{"compound": "ScOI", "space_group": "C2/m", "system": "-3% biaxial strain in the (100) plane, other dimensions held", "method": "rVV10", "average electron effective mass [m_e]": 1.55}